When interstitial In in Ti2CN (I41/amd) (an ordered alloy) is calculated with PBEsol on r²SCAN geometries (remark: not checked against measurements; it pushes an atom of N off its site), the E_sol(In) vs. bulk In is 12.28 eV.
When Os on Zr's site in ZrSi2 (Cmcm) (rich limits set by the pure elements or spontaneous vacancies, ignoring other compounds) is calculated with PBEsol on r²SCAN geometries (remark: not checked against measurements), the heat of solution of bulk osmium at the Zr-rich limit is 3.50 eV and the heat of solution of bulk osmium at the Si-rich limit is 1.22 eV.
When a Fe dopant on an Al site in Ru-Al compound Ru2Al3 (No. 139) (lowest-energy inequivalent site, rich limits bounded by the elemental phases or spontaneous vacancy formation, competing compounds not considered) is calculated with PBEsol on r²SCAN geometries (remark: not checked against measurements), the heat of solution of bulk iron at the Ru-rich limit is 0.47 eV and the heat of solution of bulk iron at the Al-rich limit is 1.59 eV.
When a substitutional Cr impurity in W (No. 223) (most favorable crystallographically distinct site) is calculated with optB86b-vdW on r²SCAN geometries (remark: not checked against measurements), the E_sol(Cr) vs. bulk Cr is 0.29 eV.
When an extra Ir atom in densified amorphous SiO2 (charge +3, Fermi level at mid-gap, mean over cells' lowest sites) is calculated with r²SCAN+rVV10 on r²SCAN geometries (remark: not checked against measurements; the glass is a bond-switching model), the E_sol vs. bulk Ir is 10.12 eV and the solution energy relative to an isolated Ir atom is 2.54 eV.
When interstitial Si in NbC (Fm-3m) is calculated with optB86b-vdW on r²SCAN geometries (remark: not checked against measurements), the E_sol(Si) vs. bulk Si is 6.14 eV.
When an Y dopant on an Os site in Os-Al compound OsAl (No. 221) (chemical-potential range limited by precipitation of the pure elements or by vacancies forming spontaneously, without other compounds as competing phases) is calculated with RPBE on r²SCAN geometries (remark: not checked against measurements), the heat of solution of bulk yttrium at the Os-rich limit is 1.35 eV and the heat of solution of bulk yttrium at the Al-rich limit is 0.63 eV.
We ran PBEsol on r²SCAN geometries on an excess Hf atom in non-crystalline W36Si14N50 (atom relaxed after insertion at the largest voids, unweighted mean over sites) (remark: not checked against measurements; a learned potential made the glass; an estimate, as the glass settled further at some sites) and found that its E_sol vs. bulk Hf is -2.74 eV.
We ran PBEsol on r²SCAN geometries on V on Cu's site in CuAl2 (I4/mcm) (remark: not checked against measurements) and found that its solution energy of V relative to bulk V and bulk Cu is 1.24 eV.
When a Be dopant on a Si site in nickel silicide (Ni3Si) (No. 221) is calculated with RPBE on r²SCAN geometries (remark: not checked against measurements), the solution energy of Be relative to bulk Be and bulk Si is 1.08 eV.
We ran r²SCAN+rVV10 on rescaled r²SCAN geometries on the bound P–vacancy pair, with the vacancy on the C site, in tungsten carbide (WC) (No. 187) (P neighboring 6 W and 8 C, vacancy creation included, reference states: P2(g) for added P, elemental carbon for removed C) (remark: not checked against measurements) and found that its dissolution energy neglecting zero-point vibrations is -0.01 eV and its solution energy E_sol with r²SCAN ZPE is 0.06 eV.
When an excess Zn atom in non-crystalline MgSiO3 (q = 0, ensemble mean over amorphous models, lowest-energy site in each) is calculated with DFT-r2SCAN (remark: not checked against measurements; a learned potential made the glass), the E_sol vs. bulk Zn is 1.22 eV and the solution energy relative to an isolated Zn atom is -0.26 eV.
When an Os dopant on a P site in molybdenum phosphide (MoP) (No. 187) is calculated with RPBE on r²SCAN geometries (remark: not checked against measurements), the solution energy of Os relative to bulk Os and bulk P is 4.67 eV.
When an extra Co atom in amorphous Al2SiO5 (charge 0, mean over cells' lowest sites) is calculated with DFT-r2SCAN (remark: not checked against measurements; a learned potential made the glass), the E_sol vs. bulk Co is 2.67 eV and the solution energy relative to an isolated Co atom is -1.95 eV.
We ran DD-PBE0 on r²SCAN geometries on an excess Mo atom in non-crystalline ZrSiO4 (charge q = +4, EF − E_VBM = Eg/2, mean of the per-cell minimum-energy sites) (remark: not checked against measurements; a learned potential made the glass) and found that its solution energy relative to an isolated Mo atom is -4.42 eV.
We ran RPBE on r²SCAN geometries on an Y dopant on a Mo site in molybdenum silicide (MoSi2) (No. 139) (chemical-potential range limited by precipitation of the pure elements or by vacancies forming spontaneously, without other compounds as competing phases) (remark: not checked against measurements; may not be converged with the cell's size) and found that its heat of solution of bulk yttrium at the Mo-rich limit is 3.37 eV and its heat of solution of bulk yttrium at the Si-rich limit is 1.99 eV.